Simulation summary

| Compound | Symmetry | Case | Method | me* [m_e] |
|---|---|---|---|---|
| Ga₈Se₃S₅ | Cm | - | BLYP+D3(BJ) | 0.18 |
| Cu₂TeBr₆ | R3̄ | freestanding sheet, 1 layer thick | r2SCAN+D3(BJ) | 0.43 |